Computed values

| formula | space group | system | theory | result |
|---|---|---|---|---|
| HfSnS2Te2 | #10 | 2D slab, 1-layer | SOGGA | density of states within about 0.2 eV of the Fermi level 0.144 states/eV per atom |
| NiAs-type NbS (11-20) surface | - | t_film = 8.1 Å | HSE06 | density of states within about 0.2 eV of the Fermi level 0.609 states/eV per atom |
| AuCu2Zn | I4/mmm | (100) surface, 5.6 Å film | r2SCAN+SOC | density of states within about 0.2 eV of the Fermi level 0.314 states/eV per atom |
| PtAu3In2 (100) surface | #12 | t_film = 6.3 Å | GGA-PBEsol | density of states within about 0.2 eV of the Fermi level 0.435 states/eV per atom |
| Pt5Al (110) surface | #123 | t_film = 9.8 Å | r2SCAN+SOC | density of states within about 0.2 eV of the Fermi level 0.989 states/eV per atom |
| BaAu2GaAl (100) surface | #119 | t_film = 6.7 Å | r²SCAN | density of states within about 0.2 eV of the Fermi level 0.474 states/eV per atom |
| CeC2 | - | (110)-oriented film, t ≈ 10 Å, outermost Ce atoms replaced with Ca | r²SCAN | density of states within about 0.2 eV of the Fermi level 0.414 states/eV per atom; spin polarisation near the Fermi level 58.01 %; largest spin moment on one atom 0.760 μB |
| ordered Ta0.5Nb0.5W2 | #164 | - | r²SCAN | density of states within about 0.2 eV of the Fermi level 0.427 states/eV per atom |
| La2Y2Ge2O | I4/mmm | - | r²SCAN | density of states within about 0.2 eV of the Fermi level 0.961 states/eV per atom |
| V3Mo3Sb2 (10-10) surface | #155 | t_film = 6.1 Å | r²SCAN | density of states within about 0.2 eV of the Fermi level 0.793 states/eV per atom |
| TiCu2Al (10-10) surface | #194 | t_film = 3.5 Å | GGA-PBEsol | density of states within about 0.2 eV of the Fermi level 1.181 states/eV per atom |
| Sc3Zn2In (101) surface | #123 | t_film = 9.5 Å | LDA | density of states within about 0.2 eV of the Fermi level 1.117 states/eV per atom |
| Ta4CoSi | #97 | - | HISS+SOC | density of states within about 0.2 eV of the Fermi level 0.635 states/eV per atom |
| NbPd | - | (100)-oriented film, ca. 9 Å thick, in the ordered crystal's own setting | optB88-vdW | density of states within about 0.2 eV of the Fermi level 1.044 states/eV per atom |
| Y3Te2Se | I4/mmm | (001) surface, 9.1 Å film | r²SCAN | density of states within about 0.2 eV of the Fermi level 0.382 states/eV per atom |
| PtNi2 | - | (010)-oriented film, t ≈ 11 Å, outermost Ni atoms replaced with Fe | HSE06 | density of states within about 0.2 eV of the Fermi level 0.423 states/eV per atom; spin polarisation near the Fermi level -41.16 %; largest spin moment on one atom 3.565 μB |